DFT results

At the r2SCAN+rVV10//rev-vdW-DF2 level, CH<sub>3</sub>CH<sub>2</sub>I on Ir(111) at an initial Cp coverage of 1.9 nm⁻² (simulation cell of 1.61 nm² in the surface plane) (remark: the same calculation in rev-vdW-DF2 missed its lab check on clean surfaces; the layer has a lower arrangement that the search missed) shows an E<sub>ads</sub> (negative if bound) of -1.12 eV.